Simulation summary

## polar orthorhombic (Pca21) Hf0.5Zr0.5O2 with La on 6.25% of the cation sites and P on 6.25% of the cation sites, 0 GPa, Hf14Zr14La2P2O64 quasirandom supercell, single configuration, single domain, 1-axis on the long axis, 3-axis on the polarization vector as defined from cubic fluorite
HSE06 results
remark: not checked against measurements; the polar phase is strongly distorted; a more distorted form of the stress-free polar phase is lower
e31: 2.02 C m⁻²
e32: -3.28 C m⁻²
e15: 0.12 C m⁻²
e24: 0.26 C m⁻²

## H3PO4-assisted hydrolysis of the Si–O bond in the silicon oxynitride cluster model Si(NH2)2(OH)-OSiH3 in aqueous solution, microsolvated by 3 extra waters, 1 mol/L etchant, associative route
ωB97M-V/SMD//B3LYP-D4 results
remark: this method missed its lab check; the vibrations don't confirm a saddle
electronic energy of TS1 (Si–O bond formation and H transfer) relative to the separated reactants: -71.3 kJ/mol

## gaseous AlBr3(NCMe)⁺, doublet, cation of: (acetonitrile)tribromoaluminium
ωB97X-D3(BJ) results
maximum Hirshfeld N_α − N_β on one Br atom: 0.50
Hirshfeld spin population on the acetonitrile ligand: 0.00

## the gas-phase insertion WH2Cp2 + SiCl2 → WH(SiHCl2)Cp2
ωB97X-D3(BJ) results
Hirshfeld charge at the W center of the product: 0.15 e
Hirshfeld charge at the Si center of the product: 0.17 e

## gas-phase reaction InF3 + H2S → InF2(SH) + HF
PBE0-D3(BJ) results
remark: not checked against measurements
reaction enthalpy at 298 K: -55.7 kJ/mol
entropy change of the reaction at 298 K and 1 bar: 2 J/(mol K)

## methylated amorphous SiO2 (a model of SiOCH), with 2.8 Si-CH3 and 1.4 OH per nm², reaction O-H* + BuCCH → O-(BuCCH·H)* (BuCCH = 1-hexyne), 1.45 nm² cell, gas at 10 Pa
transition-state theory on ωB97M-V//r²SCAN+rVV10 results
remark: r2SCAN+rVV10 missed its lab check on sticking probabilities; one patch of a glass that a learned potential made; the slab may have a lower form
activation energy for reaction out of the adsorbed state from the Arrhenius equation at 250 °C: 2.16 eV
log k (base 10, k in s⁻¹) for the surface reaction from the adsorbed state at 250 °C: -8.8
decadic logarithm of the reverse reaction rate constant, k in s⁻¹, at 250 °C: -15.7
log10 of the fraction of impinging molecules that react at 250 °C: -19.1

## gallium monophosphide [F-43m, no. 216], Ge_Ga at the (110) APB, after a lateral shift from the ideal structure, charge state +1
HSE06 on r²SCAN geometries results
remark: not checked against measurements; the reference site may not be converged
segregation energy at the site closest to the fault plane (negative = bound): -0.412 eV

## gaseous Al(SH), name: (sulfanyl)aluminium
CCSD(T)//ωB97X-D3(BJ) results
remark: not checked against measurements; more diffuse functions might bind the anion more
EA_ad: 0.31 eV
VDE (anion): 0.36 eV